Computed values

Compound, Symmetry, Case, Functional, Result
o-LiBH₄, -, electron transport, HSE06 + SOC, S at carrier concentration 1e+18 cm⁻³ and T = 600 K -789 uV/K; S at carrier concentration 1e+19 cm⁻³ and T = 600 K -591 uV/K; S at carrier concentration 1e+20 cm⁻³ and T = 600 K -393 uV/K; S at carrier concentration 1e+21 cm⁻³ and T = 600 K -202 uV/K
InSbTe3, R3m, -, HSE06 + SOC, ni(300 K) 1.1e+18 cm⁻³; ni(600 K) 1e+19 cm⁻³; ni(900 K) 3.2e+19 cm⁻³
β-SeO₂, -, electron transport, r2SCAN + SOC, peak thermoelectric power factor per relaxation time at 300 K 16 ×10¹⁰ W/(m K² s); peak thermoelectric power factor per relaxation time at 600 K 36 ×10¹⁰ W/(m K² s); peak thermoelectric power factor per relaxation time at 900 K 46 ×10¹⁰ W/(m K² s)
sillenite Bi₁₂GeO₂₀, -, electron transport, r2SCAN + SOC, S at carrier concentration 1e+18 cm⁻³ and T = 300 K -541 uV/K; S at carrier concentration 1e+19 cm⁻³ and T = 300 K -344 uV/K; S at carrier concentration 1e+20 cm⁻³ and T = 300 K -160 uV/K; S at carrier concentration 1e+21 cm⁻³ and T = 300 K -43 uV/K